gaseous Mo(NtBu)2 (name: bis(tert-butylimido)molybdenum) was studied in B2GP-PLYP-D3(BJ)//ωB97X-D3(BJ) (remark: not checked against measurements; a ground state's spin is unsure), where its vertical ionization energy equals 6.09 eV and its adiabatic electron affinity Eea equals 1.11 eV.
Within r²SCAN+rVV10, the reaction O-H* + HfCl4 → O-HfCl3* + HCl at a full inhibitor layer of trimethoxy(propyl)silane (bound by Si(nPr)(OMe)3 + H* → SiC5H13O2* + CH4O; 1.8 per nm²) on TiN(111), with a full layer of O in the places of the next N, and H on one O in three (1.62 nm² cell) (remark: not checked against measurements; other bonds change too; the separated products may be too high) is found to have a reaction energy to the fully separated products, referenced to the separated reactants of -0.65 eV.